Simulation summary

Formula	Space group	Functional	Remark	Result	observed
Cu2InAlSe2S2	No. 1	HSE06	-	calculated direct band gap 1.77 eV; bandgap calculated with spin–orbit coupling (SOC) 1.75 eV	-
BaZn2O3	No. 71	HSE06	-	calculated direct band gap 3.72 eV; bandgap calculated with spin–orbit coupling (SOC) 3.16 eV	-
kesterite-type Ag2ZnGeS4	-	HSE06	-	calculated direct band gap 2.19 eV; bandgap calculated with spin–orbit coupling (SOC) 2.18 eV	Ag2ZnGeS4 (tetragonal, I-42m): band gap 2.5 eV
Cs2Sn2Se5	No. 15	r2SCAN+rVV10	-	calculated direct band gap 1.43 eV	-
Bi2AlS4Cl	No. 12	HSE06+D3	-	calculated direct band gap 2.43 eV; bandgap calculated with spin–orbit coupling (SOC) 2.14 eV; mass per unit volume 6.04 g/cc; energy relative to the most stable decomposition products 4 meV atom⁻¹	-
GaRuO4	No. 14	HSE06	-	calculated direct band gap 1.79 eV	-
K2ZrTe3	No. 14	HSE06	-	calculated direct band gap 0.73 eV; bandgap calculated with spin–orbit coupling (SOC) 0.63 eV	-
GdSeI	No. 59	HSE06	-	calculated direct band gap 3.26 eV; bandgap calculated with spin–orbit coupling (SOC) 3.00 eV	-
ordered SrSe0.5S0.5	No. 166	HSE06	-	calculated direct band gap 3.73 eV	-
NdSeCl	No. 14	HSE06	4f levels left out	calculated direct band gap 3.18 eV; bandgap calculated with spin–orbit coupling (SOC) 3.11 eV	-
K2MgWO2(PO4)2	No. 1	HSE06	-	calculated direct band gap 4.76 eV	-
cubic lead zirconate	No. 221	HSE06	-	calculated direct band gap 3.48 eV; bandgap calculated with spin–orbit coupling (SOC) 3.10 eV	-
SrInF5	No. 15	HSE06	-	calculated direct band gap 6.93 eV	-
Cu2HgSiSeS3	Cm	HSE06	-	calculated direct band gap 1.39 eV	-
La2CdO2Se2	No. 137	HSE06	-	calculated direct band gap 3.10 eV; bandgap calculated with spin–orbit coupling (SOC) 2.96 eV	band gap 3.3 eV (tetragonal, approximate)
Na2ZnBr4	No. 62	r2SCAN+rVV10	-	calculated direct band gap 4.43 eV	-
BaZn(CO3)F2	No. 176	HSE06	-	calculated direct band gap 7.11 eV; bandgap calculated with spin–orbit coupling (SOC) 7.02 eV; mass per unit volume 4.88 g/cc; energy relative to the most stable decomposition products 6 meV atom⁻¹	-
GeSiSe3	No. 14	HSE06+D3	-	calculated direct band gap 1.74 eV; bandgap calculated with spin–orbit coupling (SOC) 1.50 eV; mass per unit volume 4.64 g/cc; energy relative to the most stable decomposition products 122 meV atom⁻¹	-
K2BaTa2O7	No. 139	HSE06	-	calculated direct band gap 3.93 eV; bandgap calculated with spin–orbit coupling (SOC) 3.57 eV	-
Na2FeF5	No. 15	HSE06	-	calculated direct band gap 5.01 eV; mass per unit volume 3.01 g/cc; energy relative to the most stable decomposition products 6 meV atom⁻¹	-
enargite-type Cu3SbS4	-	HSE06+D3	-	calculated direct band gap 0.89 eV; bandgap calculated with spin–orbit coupling (SOC) 0.89 eV; mass per unit volume 4.87 g/cc; energy relative to the most stable decomposition products 5 meV atom⁻¹	Cu3SbS4 (famatinite, I-42m): band gap 0.74 eV (298 K), density 4.58 g/cm³
Na2TiGeO5	P4/nmm	HSE06	-	calculated direct band gap 5.51 eV; bandgap calculated with spin–orbit coupling (SOC) 5.33 eV	-
Cu2BeSiS4	I-42m	HSE06	-	calculated direct band gap 2.90 eV; mass per unit volume 3.61 g/cc; energy relative to the most stable decomposition products 39 meV atom⁻¹	-
Cd2UO5	C2/c	HSE06	-	calculated direct band gap 3.91 eV	-
Tl2Cu2GeTe4	Fmm2	HSE06	-	calculated direct band gap 0.72 eV; bandgap calculated with spin–orbit coupling (SOC) 0.43 eV	-
Ag2InAlSe4	I-4	HSE06	-	calculated direct band gap 1.61 eV; bandgap calculated with spin–orbit coupling (SOC) 1.55 eV	-
cubic barium stannate	-	HSE06	-	calculated direct band gap 3.05 eV; bandgap calculated with spin–orbit coupling (SOC) 2.61 eV	smallest direct gap 3.5 eV (cubic perovskite, approximate), band gap 3.1 eV (perovskite)
Ag2CdSiTe2Se2	No. 5	r2SCAN+rVV10	-	calculated direct band gap 1.10 eV	-
CuNiV4O12	C2	HSE06	-	calculated direct band gap 3.41 eV; mass per unit volume 3.62 g/cc; energy relative to the most stable decomposition products 8 meV atom⁻¹	-
Hg4CdTe4Se	No. 82	HSE06	-	calculated direct band gap 0.21 eV	-
BaCu2Te2	No. 62	HSE06	-	calculated direct band gap 1.28 eV	-
magnesium bromide	No. 164	r2SCAN+rVV10	-	calculated direct band gap 5.12 eV	band gap 8.2 eV